half-Heusler titanium cobalt antimonide (-2.4% equibiaxial strain in (111)) was studied in GW (G₀W₀@PBE), where its computed lowest direct band-gap energy E$_{dir}$ equals 2.030 eV.